[HSE12] RhPt₅ (#65): calculated band gap = 0.0 eV
[HSE06] Sc₃GeS₂ (#164) (remark: doubtful: it includes the strain energy of another functional's geometry): formation energy = -1.7 eV/atom
[PBEsol] stannite Ag₂CdGeSe₄: shear modulus (Hill average) = 14.88 GPa, Young's modulus (Hill average) = 41.03 GPa, elastic constant C11 = 67.77 GPa, elastic constant C12 = 50.50 GPa, elastic constant C13 = 50.47 GPa, elastic constant C33 = 69.38 GPa
[PBEsol] MoIr₇ (#225), Ag-on-Ir substitution (next to 12 Ir), 1 in 28: lattice constant a = 7.689 Å, mean distance from the doped site to its 12 nearest neighbours = 2.762 Å, change in volume per atom = 0.502 %